Calculated properties

crystal	space group	case	experimental value	functional	remark	result
HfZr3N4	Pm-3m	-	-	PET-OMat-S (machine-learned potential)	-	formation energy -1.8 eV/atom
3R-MoSe2	R3m	-	MoSe2 (2H, P63/mmc): smallest direct gap = 1.69 eV (single crystal, 77 K, A exciton series limit, E perpendicular to c, exciton absorption series)	SCAN	-	theoretical smallest direct gap 1.461 eV
Co3Ir2	Immm	(001) slab, 12.9 Å thick	-	BLYP	-	work function 4.0 eV
PbF2	Fm-3m	Na substituting for Pb, 1 in 8	-	PBE	-	net spin moment of the cell 0.953 μB; largest spin moment on one atom 0.041 μB
alpha-Zr	P63/mmc	-	-	SCAN	-	density of states within about 0.2 eV of the Fermi level 0.876 states/eV per atom; mean Fermi velocity 3.757 10⁵ m/s
NbTa2C3	Immm	(010) slab, 4.4 Å thick	-	PBEsol	-	mean distance to the nearest neighbour 2.133 Å; distance between the film's outermost nuclei 2.270 Å; shortest distance between two atoms 2.121 Å
Al3BP4	P-43m	-	-	SevenNet-l3i5+D3(BJ) (machine-learned potential)	-	highest zone-centre vibration of the computed cell 569.2 cm⁻¹; energy of mixing from BP and AlP in the F-43m structure 73.46 meV/atom
Ca2NCl	R-3m	(11-20) slab, 5.4 Å thick	-	PBEsol	-	electron affinity 2.1 eV
B2 IrAl	Pm-3m	(110) surface, 10.5 Å film	-	LDA	-	mean distance to the nearest neighbour 2.530 Å; distance between the film's outermost nuclei 8.669 Å; shortest distance between two atoms 2.481 Å
GaIn2AsSb2	P3m1	-	-	PBE	-	formation energy -0.2 eV/atom
CoMo	P4/mmm	(101) slab, 12.8 Å thick	-	SevenNet-0 (machine-learned potential)	-	surface energy 2.4 J/m2
grattarolaite (Fe3PO7)	R3m	neutral missing Fe atom (VFe), 33-atom cell, chemical potentials of the pure elements	-	LDA	not the ground state; doubtful: it includes the strain energy of another functional's geometry	formation energy 5.0 eV